First-principles data

A (10-14)-oriented surface of rhombohedral LiVF3 [R3c, #161] was studied in r2SCAN+U (remark: may be polar), where its surface energy equals 1.00 J/m².

Within r²SCAN, a (111)-oriented surface of tetragonal LaAgSb2 [P4/nmm, #129] is found to have a surface energy of 0.79 J/m².

Within r²SCAN, a (01-11)-oriented surface of trigonal PbCu2SiS4 [P3221, #154] is found to have a surface energy of 0.36 J/m².

Within r2SCAN+rVV10, a (122)-oriented surface of orthorhombic Mg4Te3S [Pmm2, #25] is found to have a surface energy of 0.50 J/m².

Within r²SCAN, a (001)-oriented surface of orthorhombic Sr2PdO3 [Immm, #71] is found to have a surface energy of 0.73 J/m².

Within r²SCAN, a (112)-oriented surface of monoclinic Co8Pt3 [C2/m, #12] is found to have a surface energy of 2.08 J/m².

A (001)-oriented surface of tetragonal Ba2OTe [P4/nmm, #129] was studied in r2SCAN+rVV10, where its surface energy equals 0.30 J/m².

The (21-32) surface of Sn3Te2Se [P-3m1] was studied in r²SCAN (remark: perhaps lowered by a distortion), where its surface energy equals 0.19 J/m².

The (102) surface of CaGa2O4 [P21/m] was studied in r²SCAN, where its surface energy equals 1.09 J/m².

A (01-12)-oriented surface of trigonal Mg2Al2Se4S [P3m1, #156] was studied in r2SCAN+rVV10, where its surface energy equals 0.64 J/m².

The (112) surface of ScTaB4 [Immm] was studied in r²SCAN, where its surface energy equals 2.88 J/m².

A (110)-oriented surface of tetragonal NdCd6 [I4/mmm, #139] was studied in r²SCAN, where its surface energy equals 0.60 J/m².

Within r²SCAN, a (130)-oriented surface of orthorhombic YVFe11 [Imm2, #44] is found to have a surface energy of 2.27 J/m².

A (310)-oriented surface of xenotime-type lutetium arsenate was studied in r²SCAN, where its surface energy equals 0.92 J/m².

A (011)-oriented surface of orthorhombic Y2ReC2 [Pnma, #62] was studied in r²SCAN, where its surface energy equals 1.78 J/m².

The (221) surface of Mo3Ir [Pm-3n] was studied in r²SCAN, where its surface energy equals 3.06 J/m².

A (010)-oriented surface of orthorhombic Sc3As2Se [Immm, #71] was studied in r²SCAN, where its surface energy equals 0.67 J/m².

The (210) surface of TlBa5I4 [I4/m] was studied in r²SCAN, where its surface energy equals 0.29 J/m².

Within r²SCAN, a (010)-oriented surface of orthorhombic MgAg6Cd [Pmm2, #25] is found to have a surface energy of 0.91 J/m².

Within GGA-PBEsol, a (112)-oriented surface of tetragonal LaAgIn5 [P4/mmm, #123] is found to have a surface energy of 0.69 J/m².

A (01-12)-oriented surface of calcite lutetium borate [R-3c, #167] was studied in r²SCAN, where its surface energy equals 1.15 J/m².

Within r2SCAN+rVV10, the (100) surface of LiSr4B3N6 [Im-3m] (remark: may be polar) is found to have a surface energy of 2.14 J/m².

Within r2SCAN+rVV10, the (001) surface of CsAg3Te2 [C2/m] is found to have a surface energy of 0.33 J/m².

Within LDA, a (102)-oriented surface of tetragonal Ti2NbBi [P42/mmc, #131] is found to have a surface energy of 1.70 J/m².

A (010)-oriented surface of orthorhombic scandium digermanide [Cmcm, #63] was studied in r²SCAN, where its surface energy equals 1.10 J/m².

Within r2SCAN+rVV10, a (001)-oriented surface of monoclinic Pa3Au4Zn2 [C2/m, #12] is found to have a surface energy of 1.67 J/m².

Within r²SCAN, a (110)-oriented surface of tetragonal PuPd8 [I4/mmm, #139] is found to have a surface energy of 1.56 J/m².

Within r²SCAN, a (010)-oriented surface of monoclinic RhSbAs [P21/c, #14] is found to have a surface energy of 1.13 J/m².

Within r²SCAN, the (101) surface of BaZn [Pnma] is found to have a surface energy of 0.43 J/m².

The (10-11) surface of YNi3Si2 [P6/mmm] was studied in r²SCAN, where its surface energy equals 1.87 J/m².

The (032) surface of Li2ZnGeO4 [Pc] was studied in r2SCAN+rVV10 (remark: may be polar), where its surface energy equals 1.13 J/m².

The (012) surface of BiTiNbO6 [P1] was studied in r2SCAN+rVV10, where its surface energy equals 1.01 J/m².